| Crystal | Symmetry | Case | Method | Result |
|---|---|---|---|---|
| rhombohedral MgLa2VO6 | No. 148 | neutral point defect Mg_La, 30 atoms/cell | DFT-r2SCAN | net spin magnetization integrated over the cell 2 μ_B; maximum local spin moment 0.822 μ_B |
| tetragonal Sc5CoZn4 | No. 123 | - | r²SCAN+rVV10 | density of electronic states g(E) within roughly 0.4 eV on either side of the Fermi level 0.665 states/eV per atom; spin polarization P close to the Fermi level 4.46 %; maximum local spin moment 1.410 μ_B |
| tetragonal BaRh2SnAs | No. 107 | point defect P_As, 1 in every 5 substituted | BEEF-vdW | density of electronic states g(E) within roughly 0.4 eV on either side of the Fermi level 0.512 states/eV per atom |
| rhombohedral Ba2CdTeO6 | No. 148 | neutral point defect v_O, 30 atoms/cell | DFT-HSE06 | maximum atomic displacement in the host lattice 0.275 angstrom |